Calculated properties

Q: What does r2SCAN give for a neutral Se-on-Co antisite in MnCo3Se4 (space group P-43m) (32-atom cell)?
A: The mean outward relaxation of the nearest neighbours around the defect is 0.417 angstrom and the largest atomic shift in the host crystal is 0.419 angstrom.

Q: What does PBEsol give for a neutral Fe-on-Al antisite defect in Al<sub>2</sub>CoFe<sub>4</sub> (space group R-3m, No. 166) (28-atom supercell)?
A: The mean outward relaxation of the nearest neighbours around the defect is -0.020 angstrom and the largest atomic shift in the host crystal is 0.043 angstrom.

Q: What does r2SCAN give for a neutral vacancy on the Cs sublattice (10-fold site) in Cs<sub>3</sub>H<sub>5</sub>Pd (space group P4/mbm, No. 127) (36-atom supercell)?
A: The mean outward relaxation of the nearest neighbours around the defect is 0.312 angstrom and the largest atomic shift in the host crystal is 0.382 angstrom.

Task: estimate the r2SCAN result for a neutral vacancy on the S sublattice (2-fold site) in Bi<sub>2</sub>GeMnS<sub>6</sub> (space group R3, No. 146) (30-atom supercell) (remark: not the ground state; doubtful: the cells may differ in a second way, such as a distortion that only some of them made, so their differences needn't come from the stated change).
Answer: mean outward relaxation of the nearest neighbours around the defect 0.177 angstrom and largest atomic shift in the host crystal 0.434 angstrom